When Zr6PdSi2 in P-62m is calculated with PET-MAD-S 1.6 (machine-learned potential), the Voigt–Reuss–Hill shear modulus is 50.39 GPa, the Young's modulus E in the Hill approximation is 131.2 GPa, the single-crystal elastic constant C11 is 181.2 GPa, the single-crystal elastic constant C12 is 59.21 GPa, the single-crystal elastic constant C13 is 93.98 GPa and the single-crystal elastic constant C33 is 135.8 GPa.
We ran Stillinger-Weber (force field) on orthorhombic Hg3Se2Te in No. 25 and found that its Voigt–Reuss–Hill shear modulus is 16.85 GPa, its Young's modulus E in the Hill approximation is 45.25 GPa, its ν_VRH is 0.343, its vL (polycrystal) is 2.929 km/s, its transverse elastic wave velocity in the polycrystal is 1.433 km/s and its Debye temperature derived from elastic moduli is 154.3 K.